Simulation summary

formula, space group, case, theory, V/N [Å^3/atom]
LiYbTe2, R-3m, -, PET-OMat-S (machine-learned potential), 28.2
orthorhombic C4H6N2Te2Ge, Pmmn, external pressure of 1 GPa, r2SCAN+D3(BJ), 14.8
BaCu2SnS4, I222, at 1 GPa, PET-OMat-S (machine-learned potential), 24.1
Zr4In2AlGa, Cmmm, -, HSE06, 20.4